{"formula": "B₁₂Zr", "sg": "Fm3̄m", "xc": "r2SCAN+rVV10+SOC", "density of states within about 0.4 eV of the Fermi level [states/eV per atom]": 0.096}
{"formula": "AuCr₂Ni", "sg": "P4/mmm", "case": "uniaxial ε_[110] = +2.4%, ε⊥ = 0", "xc": "rev-vdW-DF2", "density of states within about 0.4 eV of the Fermi level [states/eV per atom]": 1.106, "largest spin moment on one atom [μB]": 2.224}
{"formula": "Fe6Al2SnPb3", "sg": "Imm2", "case": "at 9 GPa", "xc": "HSEsol", "density of states within about 0.4 eV of the Fermi level [states/eV per atom]": 0.329, "spin polarisation near the Fermi level [%]": -7.36, "largest spin moment on one atom [μB]": 2.735}
{"formula": "Au₉CuLi₂", "sg": "Cmmm", "xc": "DFT-HSE06", "density of states within about 0.4 eV of the Fermi level [states/eV per atom]": 0.224}
{"formula": "Ti2VIr2CoAl2", "sg": "P-4m2", "case": "P-4m2 order with 100% unlike pairs", "xc": "DFT-PBEsol", "density of states within about 0.4 eV of the Fermi level [states/eV per atom]": 0.545, "spin polarisation near the Fermi level [%]": -22.53, "largest spin moment on one atom [μB]": 1.694}
{"formula": "Ni₃O₈RuSr", "sg": "R3̄m", "xc": "DFT-PBEsol", "density of states within about 0.4 eV of the Fermi level [states/eV per atom]": 0.686, "spin polarisation near the Fermi level [%]": 1.47, "largest spin moment on one atom [μB]": 0.945}
{"formula": "Co₆Ge₆U", "sg": "P6/mmm", "xc": "PBEsol+SOC", "remark": "doubtful", "density of states within about 0.4 eV of the Fermi level [states/eV per atom]": 1.123, "largest spin moment on one atom [μB]": 0.023}
{"formula": "GaMn₂Ru", "sg": "P4/mmm", "case": "external pressure of 8 GPa", "xc": "DFT-PBEsol", "density of states within about 0.4 eV of the Fermi level [states/eV per atom]": 0.732, "largest spin moment on one atom [μB]": 2.682}
{"formula": "Pt₃S₃Se₅Sn", "sg": "Pm", "case": "(001) plane strained biaxially by +2%", "xc": "DFT (LDA)", "density of states within about 0.4 eV of the Fermi level [states/eV per atom]": 0.169}
{"formula": "Au₄CeGaZn", "sg": "I4̄m2", "xc": "DFT-r2SCAN", "density of states within about 0.4 eV of the Fermi level [states/eV per atom]": 0.757, "spin polarisation near the Fermi level [%]": 52.63, "largest spin moment on one atom [μB]": 0.879}
{"formula": "PbMn2N3", "sg": "Cmcm", "xc": "TM", "density of states within about 0.4 eV of the Fermi level [states/eV per atom]": 0.607}
{"formula": "In5AlP3Sb3", "sg": "Amm2", "case": "+0.8% uniaxial strain along [010]", "xc": "DFT-HSE06", "density of states within about 0.4 eV of the Fermi level [states/eV per atom]": 0.294, "energy relative to the unstrained cell [meV/atom]": 0.568, "uniaxial stress, positive in tension [GPa]": 0.942}
{"formula": "L12 GeNi₃", "case": "external pressure of 9 GPa", "xc": "WC", "density of states within about 0.4 eV of the Fermi level [states/eV per atom]": 0.641}
{"formula": "FeIr₃", "sg": "Cmcm", "xc": "DFT-r2SCAN", "density of states within about 0.4 eV of the Fermi level [states/eV per atom]": 0.846, "largest spin moment on one atom [μB]": 3.054}
{"formula": "GeSc₂Te", "sg": "P3m1", "case": "25% unlike-species pairs, P3m1 ordering", "xc": "BEEF-vdW", "density of states within about 0.4 eV of the Fermi level [states/eV per atom]": 0.514}
{"formula": "Ge5Si5C4", "sg": "R3m", "case": "at 6 GPa", "xc": "DFT-PBEsol", "density of states within about 0.4 eV of the Fermi level [states/eV per atom]": 0.235}
{"formula": "MnNb₂S₄Se₂", "sg": "P3m1", "case": "ISPIN = 1", "xc": "rVV10", "density of states within about 0.4 eV of the Fermi level [states/eV per atom]": 0.786, "energy relative to the ferromagnetic start [meV per Mn atom]": 179.6}
{"formula": "Mn3Fe3PdNi", "sg": "Cmcm", "case": "at 1.5 GPa", "xc": "DFT-r2SCAN", "density of states within about 0.4 eV of the Fermi level [states/eV per atom]": 0.666, "spin polarisation near the Fermi level [%]": -59.66, "largest spin moment on one atom [μB]": 3.573}
{"formula": "CoFe", "sg": "P-3m1", "xc": "DFT-HSE06", "density of states within about 0.4 eV of the Fermi level [states/eV per atom]": 0.233, "spin polarisation near the Fermi level [%]": 1.28, "largest spin moment on one atom [μB]": 3.309, "lab value": "Fe0.5Co0.5 (B2, Pm-3m): ordered moment = 3 μB (for Fe, ordered alloy, approximate value, polarised neutron diffraction)"}
{"formula": "ordered TaSn₀.₅Si₁.₅C₃", "sg": "P1", "case": "in the unit cell of Ge₂SnSi₃C₆", "xc": "DFT-PBEsol", "density of states within about 0.4 eV of the Fermi level [states/eV per atom]": 0.280}
{"formula": "FeP", "sg": "I4/mmm", "xc": "LDA+U", "density of states within about 0.4 eV of the Fermi level [states/eV per atom]": 0.699, "largest spin moment on one atom [μB]": 3.213, "lab value": "FeP (MnP type, Pnma): ordered moment = 0.41 μB (for Fe, double-helix order)"}
{"formula": "ordered Ta₀.₅Nb₀.₅", "sg": "Pmm2", "xc": "DFT-PBEsol", "density of states within about 0.4 eV of the Fermi level [states/eV per atom]": 1.370, "shear modulus (Hill average) [GPa]": 55.10, "Young's modulus (Hill average) [GPa]": 151.1, "highest zone-centre vibration of the computed cell [cm⁻¹]": 208.8, "energy relative to the Fd-3m order [meV/atom]": -2.570, "Poisson's ratio (Hill average)": 0.371}
{"formula": "GaNi₉Sc₂", "sg": "P4/mmm", "case": "+2.4% biaxial strain parallel to (001), zero out-of-plane strain", "xc": "HSEsol", "remark": "doubtful: the cells may be in different spin or electronic states, so their differences needn't come from the stated change", "density of states within about 0.4 eV of the Fermi level [states/eV per atom]": 0.317, "spin polarisation near the Fermi level [%]": -42.38, "largest spin moment on one atom [μB]": 0.643, "energy relative to the unstrained cell [meV/atom]": 22.32, "mean in-plane stress, positive in tension [GPa]": 7.735}
{"formula": "Ag₂AuGa₆Ni₃Pd₃", "sg": "R3", "xc": "DFT-r2SCAN", "density of states within about 0.4 eV of the Fermi level [states/eV per atom]": 0.457}